Computed values

[r2SCAN+rVV10] CdFr2S2 in Ibam, No. 72: electron mass (along c) = 0.23 m_e, electron mass (along a) = 0.25 m_e, electron mass (along b) = 0.28 m_e
[r2SCAN+rVV10] SrLaCuTeS2 in Cmcm: electron mass (along a) = 0.44 m_e, electron mass (along c) = 1.0 m_e, electron mass (along b) = 2.0 m_e
[r2SCAN] Zr2ON2 in P1, No. 1: electron mass (at 20° from the normal to the ac plane) = 0.65 m_e, electron mass (at 18° from [01−1]) = 0.69 m_e, electron mass (at 16° from a) = 0.74 m_e
[r2SCAN] RhRaF6 in R-3m, No. 166: electron mass (in the ab plane) = 25 m_e, electron mass (along c) = 20 m_e
[r2SCAN] RuNa4H6 in R-3c, No. 167: electron mass (in the ab plane) = 0.75 m_e, electron mass (along c) = 0.70 m_e
[r2SCAN+rVV10] SnK2GeCl6 in R3, No. 146: electron mass (in the ab plane) = 0.86 m_e, electron mass (along c) = 0.67 m_e
[r2SCAN] Rb3O4F in Immm, No. 71: electron mass (along a) = 3.2 m_e, electron mass (along b) = 9.7 m_e, electron mass (along c) = 49 m_e
[r2SCAN] MoMg3H6 in R-3, No. 148: electron mass (in the ab plane) = 0.97 m_e, electron mass (along c) = 0.74 m_e
[r2SCAN+rVV10] TcBaLi2Cl8 in P-1, No. 2: electron mass (at 19° from the normal to the ab plane) = 28 m_e
[r2SCAN+U] RaCr2P4O14 in P-1, No. 2: electron mass (at 3° from b) = 1.2 m_e, electron mass (at 14° from the normal to the bc plane) = 11 m_e
[r2SCAN+rVV10] In2KRbCl8 in I-4, No. 82: electron mass (in the ab plane) = 0.59 m_e, electron mass (along c) = 0.70 m_e
[r2SCAN+U+rVV10] Fe2Ca3O5Br2 in I4/mmm, No. 139: electron mass (in the ab plane) = 19 m_e